1. Ru (0001), bare, tris(acetylacetonato)ruthenium adsorbed on a full inhibitor layer of acetic acid (bound by AcOH → C2H3O2* + ½ H2; 7.6 per nm²), less one molecule per cell,, 1.57 nm² cell: transition-state theory on rev-vdW-DF2//r2SCAN+rVV10 (remark: not checked against measurements; with estimated vibrations) E_a(molecular desorption, 250 °C) in the Arrhenius rate law 0.82 eV, log10(k_des/s⁻¹) for molecular desorption at 150 °C 9.8, log10(k_des/s⁻¹) for molecular desorption at 250 °C 11.7, log10(k_des/s⁻¹) for molecular desorption at 350 °C 12.9
2. bare TiN(100) slab, tris(cyclopentadienyl)lanthanum adsorbed, 1.16 nm² cell: transition-state theory on r2SCAN+rVV10 (remark: not checked against measurements) E_a(molecular desorption, 250 °C) in the Arrhenius rate law 1.20 eV, log10(ν_des / s⁻¹) for desorption of the intact molecule at 250 °C 18.5, log10(k_des/s⁻¹) for molecular desorption at 150 °C 4.1, log10(k_des/s⁻¹) for molecular desorption at 250 °C 6.9, log10(k_des/s⁻¹) for molecular desorption at 350 °C 8.7, log10(k_des/s⁻¹) for molecular desorption at 450 °C 10.0
3. Co native oxide surface model: wurtzite CoO(0001), 5.7 OH/nm², all bridging, Mo(C6H6)2 adsorbed, 1.40 nm² cell: transition-state theory on optB88-vdW//r2SCAN+rVV10 (remark: not checked against measurements; a structure isn't fully relaxed; this method nearly closes the oxide's gap) E_a(molecular desorption, 250 °C) in the Arrhenius rate law 0.76 eV, log10(k_des/s⁻¹) for molecular desorption at 150 °C 7.4, log10(k_des/s⁻¹) for molecular desorption at 250 °C 9.2, log10(k_des/s⁻¹) for molecular desorption at 350 °C 10.4, log10(k_des/s⁻¹) for molecular desorption at 450 °C 11.2
4. W (110), bare, triethylaluminium adsorbed on a full inhibitor layer of aniline (bound by aniline → C6H6N* + ½ H2; 2.7 per nm²), less one molecule per cell,, 1.48 nm² cell: transition-state theory on rev-vdW-DF2//r2SCAN+rVV10 (remark: not checked against measurements; with estimated vibrations) E_a(molecular desorption, 250 °C) in the Arrhenius rate law 1.75 eV, log10(k_des/s⁻¹) for molecular desorption at 150 °C -0.4, log10(k_des/s⁻¹) for molecular desorption at 250 °C 3.6, log10(k_des/s⁻¹) for molecular desorption at 350 °C 6.3
5. (-111) facet of monoclinic HfO2 bearing 2.3 terminal and 2.3 bridging hydroxyl (OH) groups per square nanometer, HfCl4 adsorbed on a full inhibitor layer of butanethiol (bound by BuSH + OH* → C4H9S* + H2O; 3.8 per nm²), less one molecule per cell,, 1.31 nm² cell: transition-state theory on HSE06-D3(BJ)//r2SCAN+rVV10 (remark: not checked against measurements; with estimated vibrations) E_a(molecular desorption, 250 °C) in the Arrhenius rate law 2.28 eV, log10(k_des/s⁻¹) for molecular desorption at 150 °C -8.7, log10(k_des/s⁻¹) for molecular desorption at 250 °C -3.5, log10(k_des/s⁻¹) for molecular desorption at 350 °C 0.0
6. OH/H-terminated Si0.5Ge0.5(100) (Si-OH and Ge-H on every dimer, alternating from side to side along the row), HfCl4 adsorbed on a full inhibitor layer of (dimethylamino)trimethylsilane (bound by SiMe3(NMe2) + H* → SiC3H9* + C2H7N; 3.3 per nm²), less one molecule per cell,, 1.22 nm² cell: transition-state theory on rev-vdW-DF2//r2SCAN+rVV10 (remark: not checked against measurements; one random arrangement of the alloy; with estimated vibrations) E_a(molecular desorption, 250 °C) in the Arrhenius rate law 0.88 eV, log10(k_des/s⁻¹) for molecular desorption at 150 °C 7.4, log10(k_des/s⁻¹) for molecular desorption at 250 °C 9.4, log10(k_des/s⁻¹) for molecular desorption at 350 °C 10.8
7. amorphous Al2O3 with 7.2 F per nm², HfCl4 adsorbed on a full inhibitor layer of (dimethylamino)trimethylsilane (bound by SiMe3(NMe2) → SiMe3(NMe2)*; 0.9 per nm²), 1.11 nm² cell: transition-state theory on rev-vdW-DF2//r2SCAN+rVV10 (remark: not checked against measurements; one patch of a glass that a learned potential made; the slab has a lower form; with estimated vibrations) E_a(molecular desorption, 250 °C) in the Arrhenius rate law 1.08 eV, log10(k_des/s⁻¹) for molecular desorption at 150 °C 4.8, log10(k_des/s⁻¹) for molecular desorption at 250 °C 7.2, log10(k_des/s⁻¹) for molecular desorption at 350 °C 8.9
8. amorphous Si3N4 with surface densities of 4.3 NH2 and 4.3 NH per nm², tetrakis(dimethylamido)hafnium adsorbed on a full inhibitor layer of 1,2-ethanedithiol (bound by ethanedithiol + NH2* → C2H5S2* + NH3; 3.4 per nm²), 1.16 nm² cell: transition-state theory on ωB97M-V//r2SCAN+rVV10 (remark: not checked against measurements; one patch of a glass that a learned potential made; the reference layer relaxed to a lower form; the slab has a lower form; with estimated vibrations) E_a(molecular desorption, 250 °C) in the Arrhenius rate law 0.89 eV, log10(k_des/s⁻¹) for molecular desorption at 150 °C 9.4, log10(k_des/s⁻¹) for molecular desorption at 250 °C 11.4, log10(k_des/s⁻¹) for molecular desorption at 350 °C 12.8
9. amorphous SiO2 with 4.1 OH per nm², hydridodimethylaluminium adsorbed on a full inhibitor layer of (dimethylamino)trimethylsilane (bound by SiMe3(NMe2) + H* → SiC3H9* + C2H7N; 2.8 per nm²), 1.45 nm² cell: transition-state theory on r2SCAN+rVV10 (remark: not checked against measurements; one patch of a glass that a learned potential made; the slab has a lower form; with estimated vibrations) E_a(molecular desorption, 250 °C) in the Arrhenius rate law 0.77 eV, log10(ν_des / s⁻¹) for desorption of the intact molecule at 250 °C 19.6, log10(k_des/s⁻¹) for molecular desorption at 150 °C 10.4, log10(k_des/s⁻¹) for molecular desorption at 250 °C 12.2
10. Ir (111), bare, bis(ethylcyclopentadienyl)ruthenium adsorbed on a full inhibitor layer of aniline (bound by aniline → aniline*; 1.3 per nm²), 1.59 nm² cell: transition-state theory on r2SCAN+rVV10 (remark: not checked against measurements; with estimated vibrations) E_a(molecular desorption, 250 °C) in the Arrhenius rate law 1.26 eV, log10(ν_des / s⁻¹) for desorption of the intact molecule at 250 °C 18.2, log10(k_des/s⁻¹) for molecular desorption at 150 °C 3.2, log10(k_des/s⁻¹) for molecular desorption at 250 °C 6.1, log10(k_des/s⁻¹) for molecular desorption at 350 °C 8.0
11. bare NiAl(110) slab, tricarbonyl(2,3-dimethylbutadiene)ruthenium adsorbed, 0.92 nm² cell: transition-state theory on r2SCAN+rVV10 (remark: not checked against measurements; the adsorbed molecule has a nearly broken bond) E_a(molecular desorption, 250 °C) in the Arrhenius rate law 1.62 eV, log10(ν_des / s⁻¹) for desorption of the intact molecule at 250 °C 19.9, log10(k_des/s⁻¹) for molecular desorption at 150 °C 0.6, log10(k_des/s⁻¹) for molecular desorption at 250 °C 4.3, log10(k_des/s⁻¹) for molecular desorption at 350 °C 6.8, log10(k_des/s⁻¹) for molecular desorption at 450 °C 8.6
12. bare cubic TaN(100), distorted, MoCl5 adsorbed on a full inhibitor layer of 3-hexyne (bound by hexyne → C6H9* + ½ H2; 3.2 per nm²), 1.54 nm² cell: transition-state theory on r2SCAN+rVV10 (remark: not checked against measurements; each molecule is taken to wait as the bound ion; the adsorbed precursor is ionized, so this holds only at about one per cell; the ideal slab's distortion is peculiar to this cell; with estimated vibrations) E_a(molecular desorption, 400 °C) in the Arrhenius rate law 1.67 eV, log10(ν_des / s⁻¹) for desorption of the intact molecule at 400 °C 16.8, log10(k_des/s⁻¹) for molecular desorption at 250 °C 0.8, log10(k_des/s⁻¹) for molecular desorption at 400 °C 4.4, log10(k_des/s⁻¹) for molecular desorption at 550 °C 6.6
13. hydroxylated rutile SnO2 (110) slab with 4.7 terminal OH/nm² and 4.7 bridging OH/nm², MoOCl4 adsorbed, 1.29 nm² cell: transition-state theory on HSE06-D3(BJ)//r2SCAN+rVV10 (remark: not checked against measurements; a lower, reacted state exists; includes a surface proton's move; sensitive to the slab's thickness) E_a(molecular desorption, 250 °C) in the Arrhenius rate law 1.42 eV, log10(k_des/s⁻¹) for molecular desorption at 150 °C 0.4, log10(k_des/s⁻¹) for molecular desorption at 250 °C 3.6, log10(k_des/s⁻¹) for molecular desorption at 350 °C 5.8, log10(k_des/s⁻¹) for molecular desorption at 450 °C 7.4
14. Mo(110), with half a layer of O in threefold hollows (2×1), MoO2Cl2 adsorbed on a full inhibitor layer of (dimethylamino)trimethylsilane (bound by SiMe3(NMe2) → SiC3H9* + C2H6N*; 1.1 per nm²), 1.82 nm² cell: transition-state theory on rev-vdW-DF2//r2SCAN+rVV10 (remark: not checked against measurements; the inhibitors move aside, over an unknown barrier; with estimated vibrations) E_a(molecular desorption, 400 °C) in the Arrhenius rate law 2.02 eV, log10(k_des/s⁻¹) for molecular desorption at 250 °C -1.6, log10(k_des/s⁻¹) for molecular desorption at 400 °C 2.7, log10(k_des/s⁻¹) for molecular desorption at 550 °C 5.5
15. a-WO3 with 4.1 OH/nm² (W native oxide model), tetrakis(dimethylamido)molybdenum adsorbed, 1.46 nm² cell: transition-state theory on HSE06-D3(BJ)//r2SCAN+rVV10 (remark: not checked against measurements; one patch of a glass that a learned potential made) E_a(molecular desorption, 250 °C) in the Arrhenius rate law 1.10 eV, log10(k_des/s⁻¹) for molecular desorption at 150 °C 8.1, log10(k_des/s⁻¹) for molecular desorption at 250 °C 10.6, log10(k_des/s⁻¹) for molecular desorption at 350 °C 12.3
16. Cu (111), bare, tricarbonyl(trimethylenemethane)ruthenium adsorbed on a full inhibitor layer of thiophene (bound by thiophene → C4H3S* + ½ H2; 4.7 per nm²), 1.48 nm² cell: transition-state theory on optB88-vdW//r2SCAN+rVV10 (remark: not checked against measurements; with estimated vibrations) E_a(molecular desorption, 250 °C) in the Arrhenius rate law 0.50 eV, log10(k_des/s⁻¹) for molecular desorption at 150 °C 11.6, log10(k_des/s⁻¹) for molecular desorption at 250 °C 12.8
17. bare W-terminated (0001) WC, tricarbonyl(trimethylenemethane)ruthenium adsorbed on a full inhibitor layer of aniline (bound by aniline → C6H6N* + ½ H2; 3.4 per nm²), less one molecule per cell,, 0.88 nm² cell: transition-state theory on rev-vdW-DF2//r2SCAN+rVV10 (remark: not checked against measurements; the layer has a lower form; with estimated vibrations) E_a(molecular desorption, 250 °C) in the Arrhenius rate law 1.77 eV, log10(k_des/s⁻¹) for molecular desorption at 150 °C -0.9, log10(k_des/s⁻¹) for molecular desorption at 250 °C 3.1, log10(k_des/s⁻¹) for molecular desorption at 350 °C 5.9
18. non-crystalline RuO2 skin on Ru(0001) carrying 3.8 OH groups per nm² (native oxide of ruthenium, modelled), tricarbonyl(trimethylenemethane)ruthenium adsorbed on a full inhibitor layer of pyridine (bound by pyridine → pyridine*; 1.9 per nm²), 1.57 nm² cell: transition-state theory on rev-vdW-DF2//r2SCAN+rVV10 (remark: not checked against measurements; its electronic state is in doubt; one patch of a glass that a learned potential made; the reference layer relaxed to a lower form; with estimated vibrations) E_a(molecular desorption, 250 °C) in the Arrhenius rate law 0.79 eV, log10(k_des/s⁻¹) for molecular desorption at 150 °C 8.1, log10(k_des/s⁻¹) for molecular desorption at 250 °C 9.9, log10(k_des/s⁻¹) for molecular desorption at 350 °C 11.1
19. a-InGaZnO4 with a surface OH coverage of 6.9 per nm², MoF6 adsorbed, 1.16 nm² cell: transition-state theory on rev-vdW-DF2//r2SCAN+rVV10 (remark: not checked against measurements; a lower, reacted state exists; includes a rearrangement of the surface; one patch of a glass that a learned potential made; the slab has a lower form) E_a(molecular desorption, 250 °C) in the Arrhenius rate law 1.69 eV, log10(k_des/s⁻¹) for molecular desorption at 150 °C -2.3, log10(k_des/s⁻¹) for molecular desorption at 250 °C 1.6, log10(k_des/s⁻¹) for molecular desorption at 350 °C 4.2, log10(k_des/s⁻¹) for molecular desorption at 450 °C 6.0
20. amorphous MoO3 with 4.1 OH/nm² (model of the native oxide on Mo), MoCl5 adsorbed on a full inhibitor layer of bis(dimethylamino)dimethylsilane (bound by SiMe2(NMe2)2 + H* → SiC4H12N* + C2H7N; 2.0 per nm²), less one molecule per cell,, 1.46 nm² cell: transition-state theory on optB88-vdW//r2SCAN+rVV10 (remark: not checked against measurements; it binds more strongly between the inhibitors; one patch of a glass that a learned potential made; rates may be too high at low temperature; with estimated vibrations) E_a(molecular desorption, 400 °C) in the Arrhenius rate law 1.45 eV, log10(k_des/s⁻¹) for molecular desorption at 250 °C 3.3, log10(k_des/s⁻¹) for molecular desorption at 400 °C 6.4, log10(k_des/s⁻¹) for molecular desorption at 550 °C 8.4